First-principles data

Al5GaSe3S3, free-standing 2D crystal | DFT (LDA) (remark: doubtful) | CBM effective mass: 0.49 m0